| formula | case | theory | remark | result |
|---|---|---|---|---|
| glassy GeS$_2$ | reaction Ge-S + H2 → Ge-H + H-S of one molecule with one Ge-S bond, at one 2.14 Å bond picked for a low product, with the attacked Ge bonded to 3 S, and the leaving S to 2 Ge at an angle of 104° to the bond, before the molecule comes | r²SCAN+rVV10 | a learned potential made the glass | Bader charge on Ge at the site of attack 1.31 e; net Bader charge on the departing S -0.64 e |
| glassy GeSe$_2$ | reaction Ge-Se + H2O → Ge-OH + H-Se of one molecule with one Ge-Se bond, at one 2.41 Å bond picked for a low transition state, with the attacked Ge bonded to 4 Se, and the leaving Se to 2 Ge at an angle of 108° to the bond, in the product | r²SCAN+rVV10 | a learned potential made the glass | Bader charge on Ge at the site of attack 1.33 e; net Bader charge on the departing Se -0.26 e; Bader charge on the O atom of the molecule -1.24 e; Bader charge on the transferred H atom 0.07 e |